Calculations on Na2HfO3 in C2/c with r2SCAN yield an avg. NN distance at the Hf site (5 neighbors) of 2.043 Å.